amorphous SiOCN with 11% H (modelled as Si40O40N18C10H14), reaction Si-O + H2 → Si-H + H-O of one molecule with one Si-O bond, lowest found in a search over such bonds | rev-vdW-DF2 on r2SCAN+rVV10 geometries (remark: barely checked against measurements; the glass is a bond-switching model; probably about 0.2 eV too low, to judge by coupled cluster on molecules) | transition-state energy (relative to the free gas and the empty glass): 1.76 eV
V_O in a-Ga2O3, 180-atom sample no. 1, Fermi level at the conduction band minimum, against ½O2 | r²SCAN (remark: a learned potential made the glass; not checked against measurements) | lowest formation energy plus long-range migration barrier (charge +2): 5.39 eV
H-terminated Si(110) (apart from the reaction site), band of the Si-H stretch of SiH3 bonded to Ge (2 modes per cell) at the reacting site after the step Si2H6(g) → SiH3* + SiH3* (at two bonded surface atoms (bare Ge and bare Ge)), 1.3 nm² cell | PBEsol (remark: the product may have lower forms) | mean length of the stretching bonds: 1.496 Å
GaN (wurtzite, P6_3mc), (0001) film at -1% biaxial strain | r2SCAN+rVV10 (remark: not checked against measurements) | electromechanical coupling kt²: 1.2 %